First-principles data

amorphous Al2O3 with 7.2 OH per nm², reaction O-H* + AlMe2(OiPr) → O-AlMe(OiPr)* + CH4 (AlMe2(OiPr) = isopropoxodimethylaluminium), 1.11 nm² cell by ωB97M-V//r2SCAN+rVV10 (remark: not checked against measurements; one patch of a glass that a learned potential made; the slab has a lower form) => energy change of reaction from isolated reactants to adsorbed products -3.40 eV, reaction energy from the separated reactants to the separated products -3.25 eV, desorption energy of the gaseous by-product 0.14 eV
the reaction AlH(CH3)2Cl* + RuCl3* → Al(CH3)2Cl* + RuHCl3* on Al-terminated RuAl(100) by harmonic transition-state theory on r2SCAN+rVV10//rev-vdW-DF2 (remark: the same calculation in rev-vdW-DF2 missed its lab check on barriers; a bond is so stretched that an adsorbate may be little more than its pieces; the barrier may be far too high, as the path may not begin at the reactant's lowest pose) => log10 of the forward rate constant in s⁻¹ at 200 °C, per site at unit coverages 5.3, log10 of the forward rate constant in s⁻¹ at 300 °C, per site at unit coverages 6.4, log10 of the forward rate constant in s⁻¹ at 400 °C, per site at unit coverages 7.1
elementary step CCHC(C)CH(C)O* + * → CCHC(C)CHO* + C* on Ru(10-11) by harmonic transition-state theory on RPBE//rev-vdW-DF2 => lg(k_fwd/s⁻¹) at 200 °C 9.0, lg(k_fwd/s⁻¹) at 300 °C 9.8, lg(k_fwd/s⁻¹) at 400 °C 10.4, 300 °C reverse rate constant per site at unit coverages, log10(k/s⁻¹) -1.6
single gold adatom at a close-packed step of Cu(100) by RPBE => step-foot site energy referenced to the terrace -0.198 eV
gas-phase dissociation Rh(NMe2)3⁻ → Rh(NMe2)2⁻ + NMe2 by ωB97M-V//ωB97X-D3(BJ) (remark: not checked against measurements; a ground state's spin is unsure; spin-contaminated) => dissociation energy at 0 K 1.94 eV
TiTaN2 in I41/amd, Al on N's site, an ordered alloy by r²SCAN (remark: not checked against measurements) => Al impurity formation energy, referenced to bulk Al and N2 8.17 eV
bare Ge(100) slab with buckled Ge–Ge dimers in p(2×2) periodicity, reaction SiH3Me → SiH2Me* + H* (SiH3Me = methylsilane), 1.28 nm² supercell, gas pressure 10 Pa by transition-state theory on optB88-vdW//r2SCAN+rVV10 (remark: r2SCAN+rVV10 missed its lab check on sticking probabilities; a lower path may exist) => Arrhenius activation energy at 250 °C, relative to the adsorbed state 0.75 eV, log10 of the rate constant from the adsorbed state in s⁻¹ at 250 °C 5.1, log k_b (base 10, backward reaction, s⁻¹) at 250 °C -2.3, lg(r_f / s⁻¹) per site, reverse reaction excluded, T = 250 °C -2.0
reaction Al(N(CH3)2)2* → Al(N(CH3)2)* + N(CH3)2* on Al-terminated γ-TiAl(110) by r2SCAN+rVV10//rev-vdW-DF2 (remark: this method puts whole depositions too far uphill; the slab's lower magnetic state isn't used) => reaction energy relative to isolated adsorbed species, without coadsorbate interactions 0.71 eV
surface reaction NH3(ads) + F(ads) → NH2(ads) + HF(ads) on Al/Co-terminated CoAl(110) by harmonic transition-state theory on optB88-vdW//rev-vdW-DF2 (remark: the same calculation in rev-vdW-DF2 missed its lab check on barriers; a lower minimum lies just before the saddle) => log10 of the forward rate constant in s⁻¹ at 200 °C, per site at unit coverages 1.2, log10 of the forward rate constant in s⁻¹ at 300 °C, per site at unit coverages 3.1, log10 of the forward rate constant in s⁻¹ at 400 °C, per site at unit coverages 4.4
the gas-phase reaction In(iPr)Cl2 → InCl2 + iPr by r2SCAN-D4//PBE0-D3(BJ) (remark: not checked against measurements) => BDE at 298 K 198.9 kJ mol⁻¹
low-density amorphous InGaZnO4 (5.24 g/cm³), O atom (neighbours Ga at 1.82 Å (which has 3 O), Zn at 2.05 Å (4 O), Zn at 2.15 Å (4 O), In at 2.53 Å (5 O); 2.06 Å from the defect) at an O vacancy (charge +1; the missing O was bonded to 2 Ga and 1 Zn; nearest metals Ga at 1.6 Å, Ga at 1.8 Å, Zn at 2.0 Å, Zn at 3.1 Å and Ga at 3.7 Å) by HSE06 on r2SCAN geometries (remark: a learned potential made the glass; this form is never the stable one in HSE06) => integrated s spin density within the atom's PAW sphere 0.005 electrons, on-site p spin magnetisation within the PAW radius 0.080 electrons
Mg segregant at the O-terminated Cu(111)/SiO2(0001) coincidence interface (SiO2 as α-quartz), solute coverage 1 atom per 0.66 nm², 4:1 coincidence cell, 0° rotation, SiO2 strained 2.8% and 2.8% by r²SCAN (remark: not checked against measurements; an idealized interface, with no sites tried inside the SiO2) => minimum segregation energy over all sites, relative to a substitutional site in bulk Cu (negative if bound) -3.10 eV
dissociative (e,2e) ionization of gas-phase GeH2(CF3) to CF3⁺ and neutral GeH2 by CCSD(T)//ωB97X-D3(BJ) (remark: not checked against measurements) => thermochemical threshold at 0 K 11.13 eV
SiI2OCH(CH2N(CH3)2)(CH3) adsorbed on Ni/Si-terminated NiSi(111) by rev-vdW-DF2 => shortest interfacial N–Si bond, adsorbate N to surface Si 2.08 Å, shortest interfacial Si–Ni bond, adsorbate Si to surface Ni 2.21 Å, shortest interfacial I–Si bond, adsorbate I to surface Si 2.77 Å, longest C-C bond length in the adsorbate 1.54 Å, longest carbon-nitrogen bond length in the adsorbate 1.50 Å, C-O bond length of the adsorbed species 1.44 Å
threefold-coordinated Si atom with one dangling bond and three Si neighbours, near the interface between Al2O3 and Si(001), 0.9 Å into the Si from interface 1, the upper (001) face of Si against Al2O3, total charge 0, reaction: Si• + HF → Si-F + H by LC-ωPBE (remark: one path at one site in one model; the start was held apart, and is no minimum; the released atom ends up bonded, not free; the path dips below its start; not checked against measurements) => E_IS relative to neutral DB + HF(g) -0.21 eV
alpha-quartz SiO2, carbon–fluorine defect pair (C_Si–F_O), charge 0, C1 symmetry, local vibrational mode: the 2nd highest of 4, mainly a stretch of Si-F, in a phonon gap by r²SCAN (remark: its lab check passed, but had no case like this) => ν_harm 942 cm-1, harmonic frequency with one ²⁸Si atom 1.58 Å from the defect's F replaced by ³⁰Si 929 cm-1